Calculated properties

1. rhombohedral ZnHgTe2 (space group #160): r²SCAN+rVV10 mean atoms-in-molecules (AIM) basin volume for Hg 28.8 Å3, mean atoms-in-molecules (AIM) basin volume for Zn 17.6 Å3, mean atoms-in-molecules (AIM) basin volume for Te 39.4 Å3
2. orthorhombic IrLa3Sb (space group #62): r²SCAN+rVV10 mean atoms-in-molecules (AIM) basin volume for La 25.1 Å3, mean atoms-in-molecules (AIM) basin volume for Ir 33.8 Å3, mean atoms-in-molecules (AIM) basin volume for Sb 42.7 Å3
3. cubic MgSrRb2H6 (space group #225): r²SCAN mean atoms-in-molecules (AIM) basin volume for Rb 27.5 Å3, mean atoms-in-molecules (AIM) basin volume for Sr 19.9 Å3, mean atoms-in-molecules (AIM) basin volume for Mg 6.1 Å3, mean atoms-in-molecules (AIM) basin volume for H 15.2 Å3
4. orthorhombic UAgKTe3 (space group #63): r²SCAN+rVV10 mean atoms-in-molecules (AIM) basin volume for K 22.1 Å3, mean atoms-in-molecules (AIM) basin volume for Ag 22.4 Å3, mean atoms-in-molecules (AIM) basin volume for U 22.6 Å3, mean atoms-in-molecules (AIM) basin volume for Te 42.7 Å3
5. orthorhombic C12H14O6 (space group #20): r²SCAN+rVV10 mean atoms-in-molecules (AIM) basin volume for C 8.5 Å3, mean atoms-in-molecules (AIM) basin volume for H 5.4 Å3, mean atoms-in-molecules (AIM) basin volume for O 16.1 Å3
6. rhombohedral GaCr2V4 (space group #166): r²SCAN mean atoms-in-molecules (AIM) basin volume for V 12.5 Å3, mean atoms-in-molecules (AIM) basin volume for Cr 14.0 Å3, mean atoms-in-molecules (AIM) basin volume for Ga 16.6 Å3
7. hexagonal PdUSb (space group #194): r²SCAN mean atoms-in-molecules (AIM) basin volume for U 22.7 Å3, mean atoms-in-molecules (AIM) basin volume for Pd 21.6 Å3, mean atoms-in-molecules (AIM) basin volume for Sb 26.9 Å3
8. orthorhombic GaLa2Ge3 (space group #69): r²SCAN mean atoms-in-molecules (AIM) basin volume for La 23.7 Å3, mean atoms-in-molecules (AIM) basin volume for Ga 21.5 Å3, mean atoms-in-molecules (AIM) basin volume for Ge 24.7 Å3
9. hexagonal InY2RbSe4 (space group #187): r²SCAN+rVV10 mean atoms-in-molecules (AIM) basin volume for Rb 27.9 Å3, mean atoms-in-molecules (AIM) basin volume for Y 15.3 Å3, mean atoms-in-molecules (AIM) basin volume for In 29.4 Å3, mean atoms-in-molecules (AIM) basin volume for Se 36.1 Å3
10. Ca3W2Si3O12 (space group Ia-3d): r²SCAN+U mean atoms-in-molecules (AIM) basin volume for Ca 11.4 Å3, mean atoms-in-molecules (AIM) basin volume for W 13.2 Å3, mean atoms-in-molecules (AIM) basin volume for Si 2.9 Å3, mean atoms-in-molecules (AIM) basin volume for O 13.6 Å3
11. C5H5CoN7O2 (space group P21/c): r²SCAN+rVV10 mean atoms-in-molecules (AIM) basin volume for Co 9.8 Å3, mean atoms-in-molecules (AIM) basin volume for C 9.4 Å3, mean atoms-in-molecules (AIM) basin volume for O 16.5 Å3, mean atoms-in-molecules (AIM) basin volume for N 12.6 Å3, mean atoms-in-molecules (AIM) basin volume for H 4.2 Å3
12. Ta5Se8 (space group C2/m): r²SCAN mean atoms-in-molecules (AIM) basin volume for Ta 14.5 Å3, mean atoms-in-molecules (AIM) basin volume for Se 25.5 Å3
13. monoclinic UAc2Sr3P6 (space group #12): r²SCAN+rVV10 mean atoms-in-molecules (AIM) basin volume for Sr 20.0 Å3, mean atoms-in-molecules (AIM) basin volume for Ac 25.6 Å3, mean atoms-in-molecules (AIM) basin volume for U 19.8 Å3, mean atoms-in-molecules (AIM) basin volume for P 34.8 Å3
14. triclinic Pu3BaCs2O12 (space group #2): r²SCAN+U mean atoms-in-molecules (AIM) basin volume for Cs 36.9 Å3, mean atoms-in-molecules (AIM) basin volume for Ba 23.7 Å3, mean atoms-in-molecules (AIM) basin volume for Pu 13.6 Å3, mean atoms-in-molecules (AIM) basin volume for O 15.6 Å3
15. orthorhombic MoK3O4F (space group #62): r²SCAN mean atoms-in-molecules (AIM) basin volume for K 20.1 Å3, mean atoms-in-molecules (AIM) basin volume for Mo 11.9 Å3, mean atoms-in-molecules (AIM) basin volume for O 21.0 Å3, mean atoms-in-molecules (AIM) basin volume for F 15.8 Å3
16. Li4CdSn2S7 (space group Cc): r²SCAN mean atoms-in-molecules (AIM) basin volume for Li 3.7 Å3, mean atoms-in-molecules (AIM) basin volume for Cd 20.4 Å3, mean atoms-in-molecules (AIM) basin volume for Sn 18.4 Å3, mean atoms-in-molecules (AIM) basin volume for S 34.9 Å3
17. rhombohedral Sn3GeTe4 (space group #160): r²SCAN+rVV10 mean atoms-in-molecules (AIM) basin volume for Sn 25.7 Å3, mean atoms-in-molecules (AIM) basin volume for Ge 23.5 Å3, mean atoms-in-molecules (AIM) basin volume for Te 37.2 Å3
18. cubic InAuSc2 (space group #225): r²SCAN mean atoms-in-molecules (AIM) basin volume for Sc 12.0 Å3, mean atoms-in-molecules (AIM) basin volume for Au 30.6 Å3, mean atoms-in-molecules (AIM) basin volume for In 28.9 Å3
19. tetragonal Zn5AuNi4 (space group #123): r²SCAN mean atoms-in-molecules (AIM) basin volume for Ni 12.2 Å3, mean atoms-in-molecules (AIM) basin volume for Au 18.7 Å3, mean atoms-in-molecules (AIM) basin volume for Zn 11.4 Å3
20. tetragonal Cr4Mo5 (space group #139): r²SCAN mean atoms-in-molecules (AIM) basin volume for Mo 16.0 Å3, mean atoms-in-molecules (AIM) basin volume for Cr 12.6 Å3
21. tetragonal SnHgK2Te4 (space group #121): r²SCAN+rVV10 mean atoms-in-molecules (AIM) basin volume for K 21.6 Å3, mean atoms-in-molecules (AIM) basin volume for Hg 27.1 Å3, mean atoms-in-molecules (AIM) basin volume for Sn 23.9 Å3, mean atoms-in-molecules (AIM) basin volume for Te 43.9 Å3
22. LiPd6Be5 (space group Immm): r²SCAN mean atoms-in-molecules (AIM) basin volume for Li 2.6 Å3, mean atoms-in-molecules (AIM) basin volume for Pd 19.9 Å3, mean atoms-in-molecules (AIM) basin volume for Be 2.5 Å3
23. tetragonal Ba4SbAs2 (space group #122): r²SCAN+rVV10 mean atoms-in-molecules (AIM) basin volume for Ba 29.5 Å3, mean atoms-in-molecules (AIM) basin volume for Sb 51.0 Å3, mean atoms-in-molecules (AIM) basin volume for As 44.3 Å3
24. monoclinic PdCuKS5 (space group #11): r²SCAN mean atoms-in-molecules (AIM) basin volume for K 21.6 Å3, mean atoms-in-molecules (AIM) basin volume for Cu 12.9 Å3, mean atoms-in-molecules (AIM) basin volume for Pd 19.6 Å3, mean atoms-in-molecules (AIM) basin volume for S 23.4 Å3
25. Ti5ZnSb3 (space group P63/mcm): r²SCAN mean atoms-in-molecules (AIM) basin volume for Ti 11.9 Å3, mean atoms-in-molecules (AIM) basin volume for Zn 17.4 Å3, mean atoms-in-molecules (AIM) basin volume for Sb 27.5 Å3
26. trigonal titanium(III) sulfide (Ti2S3) (space group #163): r²SCAN mean atoms-in-molecules (AIM) basin volume for Ti 9.3 Å3, mean atoms-in-molecules (AIM) basin volume for S 23.3 Å3
27. tetragonal In2CaSb (space group #119): r²SCAN+rVV10 mean atoms-in-molecules (AIM) basin volume for Ca 14.6 Å3, mean atoms-in-molecules (AIM) basin volume for In 27.9 Å3, mean atoms-in-molecules (AIM) basin volume for Sb 35.1 Å3
28. RbAcW2O8 (space group C2/m): r²SCAN mean atoms-in-molecules (AIM) basin volume for Rb 24.9 Å3, mean atoms-in-molecules (AIM) basin volume for Ac 21.3 Å3, mean atoms-in-molecules (AIM) basin volume for W 9.1 Å3, mean atoms-in-molecules (AIM) basin volume for O 15.1 Å3
29. monoclinic WCr3Li2O8 (space group #9): r²SCAN+U mean atoms-in-molecules (AIM) basin volume for Li 2.9 Å3, mean atoms-in-molecules (AIM) basin volume for Cr 7.7 Å3, mean atoms-in-molecules (AIM) basin volume for W 9.9 Å3, mean atoms-in-molecules (AIM) basin volume for O 12.7 Å3
30. Mg3Rh3Zn (space group Cmmm): r²SCAN mean atoms-in-molecules (AIM) basin volume for Mg 6.4 Å3, mean atoms-in-molecules (AIM) basin volume for Rh 26.2 Å3, mean atoms-in-molecules (AIM) basin volume for Zn 15.6 Å3
31. Lu2W3O12 (space group C2/c): r²SCAN mean atoms-in-molecules (AIM) basin volume for Lu 11.6 Å3, mean atoms-in-molecules (AIM) basin volume for W 9.7 Å3, mean atoms-in-molecules (AIM) basin volume for O 13.9 Å3
32. GaAlBi2 (space group I-42d): r²SCAN+rVV10 mean atoms-in-molecules (AIM) basin volume for Ga 22.8 Å3, mean atoms-in-molecules (AIM) basin volume for Al 13.5 Å3, mean atoms-in-molecules (AIM) basin volume for Bi 45.3 Å3